At the r2SCAN meta-GGA level, an O atom (bonded to 4 Ga; 3.78 Å from the defect) at an O vacancy holding one H (charge -1; as H on metal; the missing O was bonded to 3 Ga; nearest metals Ga at 1.9 Å, Ga at 2.0 Å, Ga at 2.2 Å, Ga at 3.0 Å and Ga at 3.2 Å) in a-Ga<sub>2</sub>O<sub>3</sub> (remark: such values missed their lab check; a learned potential made the glass; metals trap two of the electrons) shows a ¹⁷O quadrupolar coupling constant C_Q of -2.82 MHz and an asymmetry parameter η of the electric field gradient tensor of 0.23. At the PBE0-D3(BJ)/SMD//B3LYP-D4 level, Si–O bond cleavage in Si(OH)<sub>2</sub>F-OSiH<sub>3</sub> (a cluster model of SiO<sub>2</sub>) by H<sub>3</sub>PO<sub>4</sub> together with H<sub>3</sub>O⁺ in aqueous solution (associative mechanism, 3 additional explicit waters, preformed etchant complex at 1 mol/L) (remark: this method missed its lab check) shows a Gibbs free energy of activation ΔG‡ at 25 °C for the greatest climb from the reactants or any previously reached minimum of 68.6 kJ mol⁻¹ and a log10 of the Eyring rate constant per bond (s⁻¹) at 25 °C and 1 M preassociated etchant of 0.8. At the r2SCAN meta-GGA level, an O atom (bonded to 3 In at 2.09 to 2.26 Å) in amorphous oxide with a metal composition of In:Ga:Zn = 2:3:1 (undefected host, quenched structure no. 5) (remark: such values missed their lab check; a learned potential made the glass) shows a ¹⁷O quadrupolar coupling constant C_Q of -2.82 MHz and an asymmetry parameter η of the electric field gradient tensor of 0.17. At the HISS level, an O vacancy near the interface of monoclinic ZrO2(001) on amorphous SiO2 (0.6 Å into the amorphous SiO2 from interface 2, at a site bonded to 1 Si + 1 Zr) (remark: one site in one model; not converged with the cell's size; the same calculation in HSE06 missed its lab check) shows a disproportionation energy U_eff for 2 D^q → D^(q+1) + D^(q−1), q = +1 of -0.89 eV.